DFT results

Crystal  Space group  Theory  Result
BaCuTeF  P4/nmm  DFT (r2SCAN)  energy of formation -2.15 eV per atom
antifluorite Li2Se  Fm-3m  r2SCANh  calculated band gap 4.00 eV